amorphous Ga2O3, O atom (neighbours Ga at 1.83 Å (which has 4 O), Ga at 1.87 Å (5 O), Ga at 2.19 Å (5 O)), defect-free, quenched sample 3, 1 eV broadening, energy scale calibrated to ZnO's measured peak | r²SCAN with a full core hole (remark: not checked against measurements; a learned potential made the glass) | O K-edge absorption intensity at the top of peak 1 of 6 (as a cross section) 1.04 Mb | σ_peak (O K-edge, 2nd of 6 peaks) 0.71 Mb | O K-edge XAS peak height (absolute cross section, 3rd of 6 peaks) 0.65 Mb | σ_peak (O K-edge, peak 4 of 6) 0.50 Mb | σ_peak (O K-edge, peak 5 of 6) 0.45 Mb | σ_peak (O K-edge, peak 6 of 6) 0.47 Mb
Cu_5 on Si(100)-(2×1) fully terminated by H at one H per dimer atom, minimum-energy configuration found, non-reacted with the surface | PBEsol (remark: the same calculation in r2SCAN+rVV10 missed its lab check; rests on an intact structure that is metastable against reacting with the surface) | energy per atom relative to the bulk metal 1.13 eV | average binding energy per atom of the supported cluster, free-atom reference (positive = bound) 2.95 eV | energy to split into supported clusters of 3 and 2 atoms 0.92 eV